DFT results

Q: What does HSE06 give for Re2C in P63/mmc (remark: not checked against measurements)?
A: The ρ₀λ product along a (constant mean free path approximation) is 16.4 ×10⁻¹⁶ Ω m², the (ρ₀λ)_c, constant mean free path is 6.84 ×10⁻¹⁶ Ω m² and the direction-averaged ρ₀λ product (constant mean free path approximation) is 11.2 ×10⁻¹⁶ Ω m².

Q: What does detailed balance with unit sticking on r2SCAN+rVV10//rev-vdW-DF2 give for CHCF/Ir(111) (remark: the same calculation in rev-vdW-DF2 missed its lab check on binding energies)?
A: The log10 of the desorption rate constant in s⁻¹ at 200 °C is -25.8, the log10 of the desorption rate constant in s⁻¹ at 300 °C is -18.3 and the log10 of the desorption rate constant in s⁻¹ at 400 °C is -13.0.

Q: What does transition-state theory on RPBE//r2SCAN+rVV10 give for the reaction SiH2Cl2(g) → SiHCl2* + H* (dissociative adsorption; SiHCl2 goes to the Ge atom and H to the Si atom) at the two atoms of one dimer (bare Si and bare Ge) on otherwise H-terminated Si(001)-(2×1) (2.36 nm² simulation cell) (remark: r2SCAN+rVV10 missed its lab check on barriers)?
A: The base-10 logarithm of the per-site rate (s⁻¹, per free site) of barrier crossing from the gas at 1 Torr and 400 °C is -2.8, the base-10 logarithm of the per-site rate (s⁻¹, per free site) of barrier crossing from the gas at 1 Torr and 600 °C is -1.8, the base-10 logarithm of the per-site rate (s⁻¹, per free site) of barrier crossing from the gas at 1 Torr and 800 °C is -1.2 and the base-10 logarithm of the per-site rate (s⁻¹, per free site) of barrier crossing from the gas at 1 Torr and 1000 °C is -0.7.

Task: estimate the DD-r2SCAN result for the hydrogen-magnesium pair (H_i–Mg_Al) in theta-aluminium oxide (global-minimum configuration found for each charge state) (remark: not checked against measurements).
Answer: relaxation volume in charge state 0 6.5 Å^3, slope of the defect formation energy versus biaxial strain in the (001) plane (tensile positive) for charge state 0 -175 meV/% and slope of defect formation energy vs. axial tensile strain, uniaxial stress in the [100] direction, q = 0 -67 meV/%